First-principles data

Q: What does PBE0 give for orthorhombic Hf2TiRu3Al6 [Imm2, #44] (remark: doubtful: it includes the strain energy of another functional's geometry)?
A: The alloy formation enthalpy from the F-43m parent compounds TiRuAl2 and HfRuAl2 is -1.932 meV atom⁻¹.